Computed values

When the gas-phase reaction InH2I → InH + HI is calculated with transition-state theory on ωB97M(2)//PBE0-D3(BJ) (remark: not checked against measurements), the base-10 logarithm of the high-pressure limiting rate constant (in s⁻¹) at 200 °C is -6.9, the base-10 logarithm of the high-pressure limiting rate constant (in s⁻¹) at 300 °C is -3.3 and the base-10 logarithm of the high-pressure limiting rate constant (in s⁻¹) at 400 °C is -0.8.

We ran transition-state theory on PBE0-D3(BJ) on the gas-phase reaction As(NiPr2)3 → As(NHiPr)(NiPr2)2 + propene (remark: not checked against measurements) and found that its base-10 logarithm of the high-pressure limiting rate constant (in s⁻¹) at 200 °C is -15.0, its base-10 logarithm of the high-pressure limiting rate constant (in s⁻¹) at 300 °C is -10.0 and its base-10 logarithm of the high-pressure limiting rate constant (in s⁻¹) at 400 °C is -6.4.

When the gas-phase reaction AsH2(OiPr) → AsH + iPrOH is calculated with transition-state theory on ωB97M-V//PBE0-D3(BJ) (remark: not checked against measurements; the products need a change of spin), the base-10 logarithm of the high-pressure limiting rate constant (in s⁻¹) at 200 °C is -10.0, the base-10 logarithm of the high-pressure limiting rate constant (in s⁻¹) at 300 °C is -5.9 and the base-10 logarithm of the high-pressure limiting rate constant (in s⁻¹) at 400 °C is -3.0.

When the gas-phase reaction Si(NHEt)(NMe2)3 → Si(NH2)(NMe2)3 + C2H4 is calculated with transition-state theory on CCSD(T)//PBE0-D3(BJ) (remark: not checked against measurements), the base-10 logarithm of the high-pressure limiting rate constant (in s⁻¹) at 200 °C is -19.0, the base-10 logarithm of the high-pressure limiting rate constant (in s⁻¹) at 300 °C is -13.3 and the base-10 logarithm of the high-pressure limiting rate constant (in s⁻¹) at 400 °C is -9.4.

When the gas-phase reaction Si(NMe2)3(NEtMe) → Si(NHMe)(NMe2)3 + C2H4 is calculated with transition-state theory on CCSD(T)//PBE0-D3(BJ) (remark: not checked against measurements), the base-10 logarithm of the high-pressure limiting rate constant (in s⁻¹) at 200 °C is -18.5, the base-10 logarithm of the high-pressure limiting rate constant (in s⁻¹) at 300 °C is -12.9 and the base-10 logarithm of the high-pressure limiting rate constant (in s⁻¹) at 400 °C is -9.0.

We ran transition-state theory on CCSD(T)//PBE0-D3(BJ) on the gas-phase reaction SiMe3(vinyl) → SiHMe3 + C2H2 (remark: not checked against measurements) and found that its base-10 logarithm of the high-pressure limiting rate constant (in s⁻¹) at 200 °C is -27.5, its base-10 logarithm of the high-pressure limiting rate constant (in s⁻¹) at 300 °C is -20.3 and its base-10 logarithm of the high-pressure limiting rate constant (in s⁻¹) at 400 °C is -15.3.

When the gas-phase reaction BH2Ph → BH + C6H6 is calculated with transition-state theory on ωB97M(2)//PBE0-D3(BJ) (remark: not checked against measurements), the base-10 logarithm of the high-pressure limiting rate constant (in s⁻¹) at 200 °C is -32.7, the base-10 logarithm of the high-pressure limiting rate constant (in s⁻¹) at 300 °C is -24.5 and the base-10 logarithm of the high-pressure limiting rate constant (in s⁻¹) at 400 °C is -18.8.

We ran transition-state theory on ωB97M(2)//ωB97M-V on the gas-phase reaction BiH2Cl → BiH + HCl (remark: not checked against measurements; the products need a change of spin) and found that its base-10 logarithm of the high-pressure limiting rate constant (in s⁻¹) at 200 °C is -2.6, its base-10 logarithm of the high-pressure limiting rate constant (in s⁻¹) at 300 °C is 0.3 and its base-10 logarithm of the high-pressure limiting rate constant (in s⁻¹) at 400 °C is 2.3.